MACE-MPA-0 (machine-learned potential) gives ScNbO4 (P-4m2) (at a pressure of 8 GPa) an atomic volume of 10.4 Å3/atom. DFT-LDA predicts that thiospinel CuV2S4 (at a pressure of 4.5 GPa) has an average DOS within approximately ±0.4 eV of the Fermi level of 0.763 states/eV per atom and a maximum local spin moment of 0.000 μB.